First-principles data

wurtzite AlN (P63mc), Pt on Al's site, charge -1, spin 1, about Cs symmetry, nucleus: Al with 4 N at 1.82 to 1.90 Å, 3.04 Å from the atom with the most spin, mean of 2 alike
functional: HSE06
remark: the isotropic part lacks core polarization
isotropic hyperfine parameter a for ²⁷Al: 6.07 MHz
²⁷Al dipolar hyperfine coupling b (A∥ = a_iso + 2b): 0.51 MHz